First-principles data

| formula | symmetry | theory | bulk modulus B [GPa] |
|---|---|---|---|
| Sr3PbSe4 | P4/mmm | DFT (PBEsol) | 47 |